Simulation summary

Formula; Space group; System; Method; Remark; Result
intermetallic BaPdInSn; R3m; -; PET-OMat-S (machine-learned potential); -; average volume per atom 30 Å³ per atom
intermetallic V₅Pb; Cmmm; -; PET-OMat-S (machine-learned potential); -; average volume per atom 15 Å³ per atom
Mo2PtRh; I4/mmm; -; LDA (VWN); -; "density of states within about 0.2 eV of the Fermi energy 0.746 states/eV per atom; average electron speed at the Fermi level 4.921 10⁵ m/s"
lithium scandium platinum silicide LiScPtSi; F4̄3m; biaxially strained by -1% in the (001) plane; HSE06; -; calculated band-gap energy 1.6 eV
BiSb₃Te₄I₄; P3m1; -; LDA; -; average volume per atom 35 Å³ per atom
intermetallic Sc₂IrAg; P4/mmm; -; PBEsol; -; bulk modulus B 118 GPa
Au₂CdGeSe₂Te₂; Fmm2; lattice fixed to that of Ag₂CdGeSe₂Te₂; r2SCAN; -; density of states within about 0.2 eV of the Fermi energy 0.075 states/eV per atom
KNaMg₂Sn₄O₁₀F₂; C2/m; -; PBEsol; -; bulk modulus B 39 GPa
gold mercury gallium sulfide AuHg₂GaS₄; I4̄2m; -; LDA; -; average volume per atom 23 Å³ per atom
C₃Si₇; Imm2; -; r2SCAN; without LO-TO splitting; highest phonon wavenumber at q = 0 (without LO–TO splitting) 841 cm⁻¹
Sc₄PTe₄; C2/m; -; PET-MAD-S 1.6 (machine-learned potential); -; average volume per atom 26 Å³ per atom
mercury zinc sulfide HgZn₃S₄; Cm; -; PBEsol; -; E_f -0.6 eV atom⁻¹